First-principles data

crystal & space group & case & functional & remark & result \\
\hline
silicon–carbon bond cleavage by the F⁻ ion in water for SiC or SiCO modeled as the cluster SiF$_{3}$-CH$_{2}$Si(OH)$_{3}$ & - & 3 further explicit waters, etchant at 1 mol/L, associative path & ωB97M-V/SMD//B3LYP-D4 & this method missed its lab check & contribution of the gas-phase electronic energy to Δ‡G at T = 25 °C 168.3 kJ/mol; ΔΔG‡_solv (continuum model, 25 °C) -35.4 kJ/mol; ZPE contribution to ΔG‡ at 25 °C -12.5 kJ/mol; thermal enthalpy part of the Gibbs energy barrier at 25 °C -2.0 kJ/mol; contribution of the entropy of activation to ΔG‡ at 25 °C (−TΔS‡) 3.1 kJ/mol \\
polar orthorhombic (Pca21) Hf0.75Zr0.25O2 with Gd on 12.5% of the cation sites and compensating vacancies on 3.12% of the O sites & - & stress-free, one quasi-random Hf21Zr7Gd4O62 cell, uniform polarization reversal with oxygen crossing the cation planes, through Pbcm & GGA-PBEsol & the same calculation in r2SCAN+rVV10 missed its lab check; real films switch at far lower fields & theoretical intrinsic coercivity from the steepest slope of the polarization-reversal path, forward 21.8 MV/cm; homogeneous-switching coercive field from the path's steepest slope, backward 29.2 MV/cm \\
Nb$_{2}$O$_{5}$ in non-crystalline form & - & reaction Nb-O + H2 → Nb-H + H-O of one molecule with one Nb-O bond, at one 1.86 Å bond picked as typical, with the attacked Nb bonded to 6 O, and the leaving O to 2 Nb at an angle of 145° to the bond & r²SCAN+rVV10 & not checked against measurements; a learned potential made the glass; the search is unsure in glasses with a metal & ΔE(free molecule + empty glass → pre-reaction complex) 0.08 eV \\
first transition state in the aqueous cleavage of the Si-H bond of SiH(OH)2-H by HF2⁻ & - & 3 further explicit waters, etchant at 1 mol/L, associative path; at this point: Si-F forms & ωB97M-V/SMD//B3LYP-D4 & - & Wiberg bond order (WBO) of the silicon–hydrogen bond to the leaving group 0.87; IAO-derived charge of the silicon center 1.37 e; IAO atomic charge on the departing H atom -0.21 e; Si-F Wiberg bond order (forming bond) 0.19 \\
wurtzite AlN & P63mc & B on Al's site next to Ga on Al's site, charge +1, spin 1/2, about C1 symmetry, nucleus: N with 4 Al at 1.87 to 1.90 Å, 2.9 Å from the atom with the most spin, the lower in isotropic coupling's size of 2 such & HSE06 hybrid DFT & - & integrated p spin density inside the atomic PAW sphere 0.028 electrons \\
a-In–Ga–Zn–O with cation ratio In:Ga:Zn = 3:2:1 & - & Ga atom (neighbours O at 1.80, 1.81, 1.82 and 1.84 Å; nearest metal Zn at 3.01 Å; 3.75 Å from the defect) at an O vacancy (charge +2; the missing O was bonded to 1 In and 2 Ga; nearest metals In at 2.2 Å, Ga at 2.4 Å, Ga at 3.2 Å, In at 3.7 Å and Ga at 3.8 Å) & HSE06 ΔSCF on r²SCAN geometries & not checked against measurements; a learned potential made the glass; without the cell's charged background, about 0.2 eV higher per unit of positive charge & gallium 2p core-level binding energy minus its mean value in the film without defects -0.08 eV \\
a-GaZnO (Ga:Zn = 1:1) & - & Ga atom (with a share of the trapped electrons; neighbours O at 1.85, 1.85 and 1.94 Å; nearest metal Ga at 2.46 Å; 1.43 Å from the defect) at an O vacancy with one H 2.2 Å away (charge -1; as H on metal; the missing O was bonded to 2 Ga and 2 Zn; the metals nearest to the vacant site are Ga at 1.4 Å, Ga at 1.6 Å, Zn at 2.1 Å, Zn at 2.6 Å and Zn at 2.7 Å) & r2SCAN meta-GGA & a learned potential made the glass; metals trap two of the electrons & number of s electrons gained within the atom's sphere on introducing the defect 0.07 \\
alpha-Al2O3 & R-3c & Mo on Al's site, charge +2, spin 1/2, about C1 symmetry, nucleus: O with 3 Al at 1.89 to 2.06 Å and 1 Mo at 1.90 Å, 1.9 Å from the atom with the most spin & PBEsol on HSE06 geometries & - & isotropic ¹⁷O hyperfine constant A$_{iso}$ 0.25 MHz; A$_{dip}$(¹⁷O) (A∥ = A$_{iso}$ + 2A_dip) -10.6 MHz; quadrupolar coupling constant χ of oxygen-17 -1.86 MHz; spin-up minus spin-down electron count in the atom's Voronoi cell 0.067 electrons \\
nitrogen vacancy (V_N) in the vicinity of the Si$_{2}$N$_{2}$O/Si(001) interface & - & 0.4 Å into the amorphous Si2N2O from interface 1, at a site bonded to 3 Si & HSE06 hybrid DFT & one site in one model & integrated spin density in charge state 0 1 μB; shortest Si–Si internuclear distance across the vacancy with defect charge q = 0 2.46 Å; max. Hirshfeld spin per atom (Si, q = 0) 0.59 μB \\
near-interface N_O in an a-Al$_{2}$O$_{3}$/a-InGa$_{3}$Zn$_{2}$O$_{8}$ stack & - & 0.2 Å into the amorphous InGa3Zn2O8 from interface 1, at a site bonded to 1 Al + 1 Ga + 1 Zn & HSE06 hybrid DFT & one site in one model & integrated spin density in charge state +1 0.00 μB; shortest bond distance from the N atom, to a neighbouring O, charge state +1 1.537 Å; intrinsic atomic orbital charge, N atom, q = +1 -0.75 e \\
amorphous In-Ga-Zn oxide (In:Ga:Zn = 4:1:1) & - & O atom (bonded to 2 In, 1 Ga and 1 Zn at 1.89 to 2.36 Å), defect-free, quenched sample 6 & LAK on r²SCAN geometries & such values missed their lab check; a learned potential made the glass & ¹⁷O quadrupole coupling constant (C_Q) 2.24 MHz \\
zircon-type HfSiO$_{4}$ & - & Al atom occupying a Si lattice site neighboring a P atom occupying a Si lattice site, charge +1, spin 1/2, about Cs symmetry, nucleus: Al with 4 O at 1.70 to 1.81 Å, part of the defect, 1.81 Å from the atom with the most spin & r²SCAN on HSE06 geometries & the isotropic part lacks core polarization & isotropic hyperfine parameter a for ²⁷Al -22.9 MHz; b(²⁷Al) = (A$_{∥}$ − A$_{iso}$)/2 1.09 MHz \\
CuAl2 & I4/mcm & free-standing 3.11 nm thick (110) film, 29 atomic layers, both faces Al-terminated and cut 1.35 Å above the next Al layer, with 4.9 N atoms/nm² adsorbed in an ordered layer on the top face & PBEsol on rescaled r²SCAN geometries & - & DOS(E$_{F}$) normalised by the number of atoms in the conductor 0.371 states/(eV atom) \\
single Pd_Rh defect on a site 2.2 Å under the stepped (211) surface of Rh & - & - & r²SCAN+rVV10 on rescaled rev-vdW-DF2 geometries & the same calculation in rev-vdW-DF2 missed its lab check on pure metals; the slab may have a lower magnetic state & substitutional energy of Pd at the Rh site (μ_Pd and μ_Rh from the pure solids) 0.28 eV; E$_{seg}$ (vs. equivalent site 4.5 Å deep, negative when this site is preferred) -0.04 eV \\
interstitial H in amorphous In-Si oxide (In:Si = 5:1) & - & 155-atom sample no. 6 & HSE06 + transition-state theory with r²SCAN prefactors & a learned potential made the glass; the activation energy is too high, to judge by measurements on In-Ga-Zn oxides & log10 D (cm²/s) at 100 °C, q = +1 -22.5; log10 D (cm²/s) at 200 °C, q = +1 -18.1; log10 D (cm²/s) at 300 °C, q = +1 -15.2; log10 D (cm²/s) at 400 °C, q = +1 -13.1 \\
barium-doped Hf$_{0.5}$Zr$_{0.5}$O$_{2}$ in the polar Pca2_1 phase, Ba on 6.25% of cation sites with compensating V_O on 3.12% of O sites & - & (111) film at -2% biaxial strain, one quasi-random Hf15Zr15Ba2O62 cell, lowest unconstrained path found for polarization reversal in 32 formula units & DFT-LDA & not checked against measurements; the path passes a structure below both polar states & switching barrier E$_{b}$ 15.6 meV per formula unit \\
bare a-HfO$_{2}$ surface & - & C atom (bonded to 3 H and C) of intact adsorbed EtOH, coverage 0.84 per nm² & HSE06 ΔSCF on r²SCAN+rVV10 geometries & its lab check passed, but had no case like this; one small patch, and a learned potential made the glass; at best metastable, as a reacted form is lower & BE(C 1s) relative to E$_{vac}$ of the surface prior to adsorption (single-line experimental calibration) 290.63 eV \\
Ta & Im$\bar{3}$m, no. 229 & substitutional Ru on the Ta site at the 1/2⟨111⟩ 71° mixed dislocation, Burgers vector 1/2⟨111⟩, line along ⟨111⟩, glide plane (110), one defect per 8.5 Å of line & GGA-PBEsol & - & d$_{NN}$(Ru) in the bulk 2.78 Å; net charge on the ruthenium atom from Löwdin population analysis, in the bulk 0.18 e \\
Ge(100)-(2×1), with one SH and one H on each dimer, and every SH on the same side of the row & - & reaction S-H* + TiCl4 → S-TiCl3* + HCl (first ligand exchange), 1.28 nm² cell & rev-vdW-DF2//r²SCAN+rVV10 & r2SCAN+rVV10 missed its lab check on barriers & energy barrier measured from the adsorbed state 0.70 eV; ΔE‡ measured from the infinitely separated reactants 0.33 eV; energy barrier of the reverse surface reaction, from adsorbed products 0.03 eV; ΔE‡_overall, largest rise from any state to a subsequent one, desorption step included 0.70 eV \\
a-GaZnO (Ga:Zn = 5:1) & - & O atom (bonded to 3 Ga and 1 Zn; 2.55 Å from the defect) at an O vacancy with one H 2.9 Å away (charge -1; as H on metal; the missing O was bonded to 3 Ga; the metals nearest to the vacant site are Ga at 1.5 Å, Ga at 1.6 Å, Ga at 2.1 Å, Ga at 3.1 Å and Ga at 3.5 Å) & HSE06 on r²SCAN geometries & such values missed their lab check; a learned potential made the glass; metals trap two of the electrons & ¹⁷O quadrupole coupling constant (C_Q) 2.35 MHz \\
monoclinic ZrO$_{2}$ & P2$_{1}$/c, no. 14 & Ge atom occupying a Zr lattice site neighboring F at an interstitial site, charge 0, spin 1/2, about C1 symmetry, nucleus: O with 3 Zr at 2.06 to 2.14 Å, 2.49 Å from the atom with the most spin & HSE06 hybrid DFT & a lower, rearranged state exists & isotropic ¹⁷O hyperfine constant A$_{iso}$ -6.87 MHz; A$_{dip}$(¹⁷O) (A∥ = A$_{iso}$ + 2A_dip) -6.17 MHz; quadrupolar coupling constant χ of oxygen-17 -1.09 MHz; electric field gradient asymmetry parameter 0.74; spin-up minus spin-down electron count in the atom's Voronoi cell 0.033 electrons; integrated s spin density inside the atomic PAW sphere 0.001 electrons \\
β-SiC & - & Fe atom occupying a Si lattice site, 3C polytype, charge +2, spin 1, about Td symmetry, nucleus: Si with 4 C at 1.87 to 1.92 Å, 3.11 Å from the atom with the most spin, mean of 12 alike & r²SCAN on HSE06 geometries & may be spin-contaminated & spin-up minus spin-down electron count in the atom's Voronoi cell 0.013 electrons \\
rhombohedral BaTiO3 & R3m & W on Ba's site & r²SCAN with HSE06 band edges & - & zero-phonon line energy E$_{ZPL}$ for capture of a hole by the defect with charge +3 2.79 eV; reorganisation energy λ for hole capture by a centre of charge +3 0.70 eV; average phonon energy ⟨ħω⟩ for hole trapping at a defect of charge +3 72 meV; lower bound on the electron–phonon coupling strength (Huang–Rhys S) for hole capture at defect charge +3 9.7; classical nonradiative hole-trapping barrier (defect charge +3 before capture) 1.56 eV; full width at half maximum of the emission band at 300 K for hole capture at charge +3 0.56 eV \\
O interstitial in the interfacial region of Al$_{2}$O$_{3}$ on Ga-terminated (001) GaAs & - & 1.0 Å into the amorphous Al2O3 from interface 2, the lower cation-terminated (001) face of GaAs against Al2O3, bonded to 1 Al + 2 Ga at charge +2, bonded to 1 Al + 2 Ga at charge -2 & HSE06 hybrid DFT & one site in one model; the defect moves or rebonds away from this site & integrated spin density in charge state -2 0.00 μB; shortest bond distance from the O atom, to a neighbouring Al, charge state -2 1.781 Å; intrinsic atomic orbital charge, O atom, q = -2 -0.83 e \\